Calculated properties

| formula | symmetry | system | method | remark | result |
|---|---|---|---|---|---|
| BN* ⟶ B* + N* at the Si-terminated RhSi(011) surface (MnP structure, lattice constants b < a < c) | - | - | r2SCAN+rVV10//rev-vdW-DF2 | not checked against measurements | energy change of the surface reaction, each species adsorbed on its own 2.10 eV |
| the gas-phase dissociation AsOBr3⁺ → AsBr3 + O⁺ | - | - | ωB97M-V//ωB97X-D3(BJ) | not checked against measurements | energy change on dissociation at 0 K 6.59 eV |
| Ru(0001), with a quarter layer of O in hcp hollows (2×2) | - | etch step HF(g) → F (on 1 Ru) + H (on 1 O) (HF splitting its H-F bond, starting over Ru and O), 1.01 nm² surface cell | RPBE//r2SCAN+rVV10 | not checked against measurements | E_ads before reaction (negative = bound) -0.03 eV; ΔE_rxn (separated reactants → product) 0.09 eV |
| hydroxylated rutile SnO2(110), with 4.7 terminal OH and 4.7 bridging OH per nm² | - | band of the bend of OH bonded to two Sn (the higher in wavenumber of 2 such; 6 modes per cell), cell area 1.3 nm² | DFT (PBEsol) | not checked against measurements; rough, from few k-points | IR intensity per cell summed over both in-plane directions 510 km/mol |
| amorphous ternary oxide containing indium and zinc in a mole ratio of 2 to 1 | - | O atom (bonded to 2 In and 1 Zn; 3.29 Å from the defect) at an O vacancy holding one H (charge +1; as H on metal; the missing O was bonded to 3 In; nearest metals In at 1.8 Å, In at 2.1 Å, In at 3.5 Å, In at 3.6 Å and In at 3.6 Å) | LAK on r2SCAN geometries | such values missed their lab check; a learned potential made the glass; includes a lasting rearrangement of the glass | ¹⁷O quadrupolar coupling constant C_Q 4.64 MHz |
| 4H-SiC/SiO₂ heterostructure formed on the polar faces (model no. 4) | - | O atom (bonded to 2 Si at 1.64 to 1.65 Å with an angle of 130°; 2.8 Å from the defect's centre; 0.8 Å into the amorphous SiO2 from the interface at the Si face (0001) of 4H-SiC) at a C dangling bond (backed by three C, a C on a Si site of the top layer) with added OH (charge 0; 0.2 Å into the amorphous SiO2 from the interface at the Si face (0001) of 4H-SiC) in a stack | PBEsol ΔSCF on HSE06 geometries | atoms' shifts narrowly missed their lab check; one small model of the interface | change in the same atom's O 1s binding energy on introducing the defect 0.15 eV; initial-state O 1s binding energy shift relative to the same atom in the defect-free structure 0.20 eV; final-state contribution to the O 1s core-level shift relative to the same atom without the defect -0.05 eV |
| gaseous TaF | - | - | PBE0-D3(BJ) | spin-orbit coupling is treated only roughly | dipole moment 0.87 D; HOMO eigenvalue -5.36 eV; theoretical energy difference between the LUMO and the HOMO 2.83 eV; zero-point vibrational energy 4.4 kJ mol⁻¹; S⦵(298 K) 239 J/(mol K); strongest IR band position (harmonic) 728 cm-1 |
| gas-phase ion-pair formation e⁻ + SnH2Ph → SnHPh⁺ + H⁻ + e⁻ | - | - | ωB97M-V//ωB97X-D3(BJ) | not checked against measurements | E_th (thermochemical, 0 K) 9.01 eV |
| wurtzite GaN | P6₃mc | Ga_{N} defect, charge +2, spin 1, about C3v symmetry, nucleus: N with 4 Ga at 1.92 to 1.96 Å, 3.3 Å from the atom with the most spin, mean of 3 alike | DD-PBE0 on HSE06 geometries | - | isotropic ¹⁴N hfcc 3.44 MHz; axial part b of the ¹⁴N hyperfine interaction (A∥ = a_iso + 2b) 1.05 MHz; e²Qq/h (¹⁴N) -0.47 MHz; atomic spin population (Voronoi partitioning) 0.037 electrons |
| amorphous SiO₂ surface with Si-CH₃ species at an areal density of 4.1 nm⁻² | - | O atom (in C5H8O2; bonded to H and C) of reacted acetylacetone (enol) (turned into C6H11O2 (with CH3 from the slab, on Si)), 0.69 nm⁻² coverage | r2SCAN+rVV10 | one small patch, and a learned potential made the glass; other products may be lower | d_O-H 0.97 Å; d_O-C 1.40 Å; height along the surface normal, measured from the adsorbate-free slab's topmost heavy atom 2.7 Å |
| m-ZrO₂ | - | Mn_{Zr} defect | r2SCAN with HSE06 band edges | less sure for a partly filled d or f shell; the carriers may be the host's own; a charge may not be stable; the host's gap may be too narrow; this method missed its lab check | E(+2/+1) - E_VBM 0.46 eV; E_CBM - E(+2/+1) 4.75 eV |
| tBuNH2 adsorbed on Ir(111), with a quarter layer of O in fcc hollows (2×2) | - | molecular adsorption, coverage 0.98 nm⁻² | r2SCAN+rVV10 | - | shortest bond length between an N atom of the adsorbate and an Ir atom of the surface 2.18 Å; minimum H-bond length, adsorbate N-H···O (H···acceptor distance) 2.22 Å; largest adsorption-induced change in C-N bond length 0.040 Å |
| uncoated Cu₂O(111) substrate | - | ordered monolayer of the carboxylic acid C5H10O2 (R-COOH → RCOO* + H*, R = butyl, H* on a surface anion), 3-molecule cell, 4.84 molecules/nm² | r2SCAN+rVV10 on rev-vdW-DF2 geometries | not checked against measurements; a non-stoichiometric surface may be more stable; not every molecule is bonded to the surface; protons moved, so the layer isn't quite the equation's product; includes a rearrangement of the surface | reaction energy per molecule relative to the uncoated surface and gas-phase molecules (negative = favorable) -1.67 eV |
| complex of O_Se and an adjacent in-plane V_Se in a free-standing 2H-phase MoSe₂ monolayer | - | - | dielectric-dependent range-separated hybrid r2SCAN | a charge is only barely stable; such values missed their lab check | E(+1/0) - E_VBM 0.09 eV; E_CBM - E(+1/0) 2.35 eV; ε(+1/0) − E_vac -5.90 eV |
| Ca:ZrO₂ in the antipolar Pbca phase, 3.12 cation% Ca, with compensating V_O on 1.56% of O sites | - | 0% biaxial strain relative to the polar phase's (111) plane, lowest-energy orientation for this phase, one Zr₃₁CaO₆₃ SQS cell | HSE06 on r2SCAN+rVV10 geometries | not checked against measurements | theoretical VBM–CBM gap (counting any defect levels) 5.19 eV |
| precursor complex for the gas-phase RuCl₂(CO)₃ + SiH₂ → Ru(SiH₂Cl)Cl(CO)₃ insertion | - | S = 0 | r2SCAN-D4//ωB97X-D3(BJ) | not checked against measurements | ΔH_298 with respect to the isolated reactants -225.1 kJ mol⁻¹ |